Calculated properties

With DFT (PBE), we obtain for LaAgTa<sub>2</sub>O<sub>7</sub> (I-4m2) a calculated bandgap of 1.6 eV.
With RPBE+D3(BJ), we obtain for AlBNP (P-6m2) (-0.75% equibiaxial strain in (0001)) a calculated bandgap of 0.6 eV.
With DFT-LDA, we obtain for Ba2TiVO6 (P4/mmm) a calculated bandgap of 0.0 eV.
Calculations on an atomically thin sheet of BiSb<sub>5</sub>Se<sub>2</sub>Te<sub>7</sub> with HSE06 hybrid DFT yield a calculated bandgap of 1.0 eV.
With DFT (PBE), we obtain for TaCr<sub>3</sub>Si<sub>4</sub> (R3) (under uniaxial strain of +2% in the [0001] direction) a calculated bandgap of 0.0 eV.
With HSE06@PBE, we obtain for Na<sub>3</sub>Li<sub>3</sub>Bi<sub>2</sub> (P3m1) (fixed Na<sub>3</sub>Li<sub>3</sub>Sb<sub>2</sub> cell) a calculated bandgap of 0.8 eV.
With HSE06@PBE, we obtain for an atomically thin sheet of Mo<sub>2</sub>S<sub>3</sub>Se (in-plane ε<sub>xx</sub> = ε<sub>yy</sub> = -1.2%) a calculated bandgap of 2.2 eV.
With DFT-LDA, we obtain for Al<sub>4</sub>N<sub>3</sub>P (Pm) a calculated bandgap of 0.5 eV.